(101) face of alpha-cristobalite SiO$_{2}$ carrying 4.9 hydroxyls per square nanometre as single silanols, C atom (in C3H8O3V; bonded to H, O and 2 C) of the adsorbed product of the step O-VO(OiPr)2* + H2O → O-VO(OH)(OiPr)* + iPrOH (earlier: VO(OiPr)3 binds at O-H and loses OiPr as iPrOH), coverage 0.61 × 10¹⁴ cm⁻²
functional: r2SCAN+rVV10
remark: the product may have lower forms
r(C-H): 1.10 Å
r(C-O): 1.45 Å
shortest C–C bond: 1.51 Å
maximum C–C bond length: 1.52 Å
height above the topmost non-hydrogen atom of the adsorbate-free surface: 2.6 Å